First-principles data

r2SCAN+rVV10 predicts that one HF molecule in organosilicate glass (SiCOH) with one methyl group to three Si (modelled as Si30C10O55H30) (at one cell's bottleneck, centred 1.54 Å from the nearest atom of the undisturbed glass, closest contact H to O 2.21 Å, at the transition state) (remark: the glass is a bond-switching model) has a net Bader charge on the molecule of -0.01 e, a separation of the bonded atoms in the molecule of 0.937 Å, a greatest distance moved by any atom of the glass of 1.13 Å and a host strain energy of 0.13 eV.
r2SCAN+rVV10 on rescaled r2SCAN geometries gives Cl in an interstitial position in Al2 Pt1 (Fm3̄m) (lowest-energy site, Cl referenced to gas-phase Cl₂) (remark: not checked against measurements; a lower, broken-up form of the interstitial isn't counted) an energy of solution ΔE_sol (ZPE not included) of 2.18 eV and a solution energy including r2SCAN zero-point energy of 2.20 eV.
scalar-relativistic MP2 predicts that an isolated neutral Co–Cu atom pair (pair energy minus the sum of the isolated-atom energies, lowest state found) (remark: not checked against measurements) has a pair interaction energy at an interatomic distance of 0.6 Å of 632.8 eV, a pair interaction energy at an interatomic distance of 0.7 Å of 361.2 eV, a pair interaction energy at an interatomic distance of 1.1 Å of 47.90 eV, a pair interaction energy at an interatomic distance of 1.2 Å of 28.35 eV, a pair interaction energy at an interatomic distance of 1.3 Å of 17.73 eV and a pair interaction energy at an interatomic distance of 1.5 Å of 6.441 eV.
HSE06 predicts that migration of the N interstitial in Ga1 In1 O4 Zn1 (P2/m) (with its cations ordered, path: the lowest for long-range travel along one line, charge -1) (remark: not checked against measurements) has a migration energy barrier of 1.36 eV.